amorphous In-Ga-Zn oxide (In:Ga:Zn = 1:3:6), O atom (neighbours Ga at 1.87 Å (which has 4 O), Ga at 1.91 Å (4 O), Ga at 1.91 Å (4 O)), defect-free, quenched sample 3, 1 eV broadening, energy scale calibrated to ZnO's measured peak | r2SCAN with half a core hole (remark: not checked against measurements; a learned potential made the glass) | peak cross-section of the O K-edge absorption (1st of 3 peaks) 1.18 Mb | peak cross-section of the O K-edge absorption (2nd of 3 peaks) 1.40 Mb | peak cross-section of the O K-edge absorption (3rd of 3 peaks) 0.51 Mb
amorphous oxide with a metal composition of In:Ga:Zn = 3:1:2, O atom (of a hydroxyl; neighbours Zn at 1.94 Å (which has 4 O), Zn at 2.11 Å (4 O), In at 2.30 Å (6 O); H at 0.975 Å; 0.98 Å from the defect) at interstitial H (charge +1; as a hydroxyl; nearest metals Zn at 2.3 Å, Zn at 2.5 Å, Zn at 2.5 Å, In at 2.6 Å and In at 2.7 Å), smeared by 1 eV, energy axis anchored to the peak position measured for ZnO | LAK with a full core hole on r2SCAN geometries (remark: not checked against measurements; a learned potential made the glass) | peak cross-section of the O K-edge absorption (1st of 2 peaks) 1.46 Mb | peak cross-section of the O K-edge absorption (2nd of 2 peaks) 0.96 Mb